Computed values

Q: What does HSE06 give for the (0001) SrPdTeO₆ surface in P312, #149 (top layer half a layer of Sr, then 3 O, from the bulk band edges)?
A: The ionization energy is 5.1 eV.

Q: What does HSE06 give for N incorporated on the Se sublattice in InSbSe in Pm, #6 (site 1a at 0.6 0 0.86)?
A: The transition level above valence band (0/-1) is 0.27 eV and the transition level below conduction band (0/-1) is 1.09 eV.

Q: What does r²SCAN with HSE06 band edges give for Mg on Si's site in Mg2SiO4 in Cmc21 (remark: further charges may be stable)?
A: The emission width at 300 K (electron capture at charge -1) is 0.78 eV.

Q: What does r²SCAN with HSE06 band edges give for a Zn vacancy defect in La₃ZnAlS₇ in P6₃, #173?
A: The unpaired electrons (charge +2) is 0.00, the unpaired electrons (charge +1) is 1, the unpaired electrons (charge 0) is 0.00 and the unpaired electrons (charge -2) is 0.00.